Calculated properties

1. NiCu (Pm-3m), on the lattice of IrCu: optB88-vdW density of states within about 0.2 eV of the Fermi level 1.829 states/eV per atom, mean Fermi velocity 1.662 10⁵ m/s, spin polarisation near the Fermi level -55.24 %, largest spin moment on one atom 0.214 μB
2. DyPdAl<sub>2</sub> (Cmcm): MACE-MPA-0 (machine-learned potential) bulk modulus 90 GPa
3. ordered Ba<sub>0.5</sub>Sr<sub>0.5</sub>NiSn (Cm), +1.5% biaxial strain in the (001) plane: PET-MAD-S 1.6 (machine-learned potential) energy relative to the unstrained cell 2.741 meV/atom, mean in-plane stress, positive in tension 1.109 GPa
4. Ni<sub>10</sub>CuPd (P-6m2): EAM (force field) lowest optical phonon at the zone centre (negative if imaginary) 30.44 cm⁻¹